Calculated properties

Si dangling bond (backed by three O) with Sb in place of the Si near the interface of SiO2 on Si0.5Ge0.5(001) strained to Si, depth in a-SiO2 = 3.2 Å, relative to interface 2 by r2SCAN meta-GGA (remark: one site in one model; shallow levels aren't counted) → lowest-energy charge state over the entire Si0.5Ge0.5 bandgap 0.00 e
P on Si's site near the interface of pseudomorphic Si0.5Ge0.5 on Si(001), 3.4 Å into the Si from interface 1 by TASK (remark: one site in one model; shallow levels aren't counted) → lowest-energy charge state over the entire Si0.5Ge0.5 bandgap 1 e
Si dangling bond (backed by one Ge, one O and one Si) with Sb in place of the Si near the interface of HfO2/SiO2 on Si0.5Ge0.5(001) strained to Si, depth 0.6 Å in Si0.5Ge0.5 from interface 1, upper Si0.5Ge0.5(001)/SiO2 interface by r2SCAN meta-GGA (remark: one site in one model; shallow levels aren't counted) → lowest-energy charge state over the entire Si0.5Ge0.5 bandgap 0.00 e